Calculated properties

crystal & symmetry & case & method & remark & result \\
\hline
Si host + 2 B + 1 Pt − 1 Si (q = −2, config. 580952) & - & - & our DFT code (PBEsol) & - & energy from the start 0.16 eV \\
RuGe & Pm-3m & - & r²SCAN & - & density 10.58 g/cm³; energy above competing phases 59 meV/atom; cohesive energy 5.29 eV/atom; states at Fermi level 0.20 per eV per atom \\
IrBe (100) & Pm-3m & another cut & r²SCAN & - & work function 4.7 eV \\
BaP$_{3}$ & C2/m & - & r2SCAN+rVV10 & - & formation energy -0.8 eV per atom \\
Sc$_{2}$HfO$_{4}$I$_{2}$ & P-3m1 & - & r2SCAN+D4 & - & formation energy -3.1 eV per atom \\
Rh$_{3}$Cu-covered Ru(0001) subjected to +1.5% strain at T = 250 °C & - & - & VASP (RPBE) & - & d-band centre -1.63 eV; lowest exchange energy with the second layer 0.67 eV; CO adsorption energy -1.54 eV; C-O stretch of atop CO 2022 cm⁻¹ \\
WSe$_{2}$ doped to 10^19.85 cm⁻³ with niobium, grown at 900 °C in 10^−3.5 bar of hydrogen with the anion chemical potential a fraction 0.3 of the way from the anion-poor to the anion-rich limit, and subsequently annealed at 425 °C & - & - & HSE06 defect energies with mass action & an upper limit & log10 of the compensating charge per cm³ 12 \\
LaAcTh$_{4}$ & P-3m1 & - & r2SCAN+rVV10 & - & volume 34 Å³ per atom \\